First-principles data

According to PBEsol ΔSCF on r²SCAN+rVV10 geometries, a surface Cu atom (bonded to 8 Cu, and to Zr of the adsorbate; 0.3 Å below the adsorbate-free surface's top heavy atom) beside intact adsorbed ZrCl4 on adsorbate-free Cu(100) (coverage 0.99 per nm²) (remark: its lab check passed, but had no case like this) has a core-level Cu 2p3/2 binding energy (from the Fermi level, calibrated to one measured line) of 933.24 eV and a core-level Cu 2p3/2 binding-energy shift (relative to the substrate's own line) of 0.43 eV.